Calculated properties

MoW2GeSi5 (Cm) by DFT (PBEsol) -> average distance d_avg from W to the 10 nearest atoms 2.628 angstrom, average distance d_avg from Mo to the 10 nearest atoms 2.623 angstrom